Calculated properties

Within r²SCAN, ReWS2Te2 [P-6m2] (remark: doubtful: it includes the strain energy of another functional's geometry) is found to have a formation energy per atom of -0.15 eV/atom.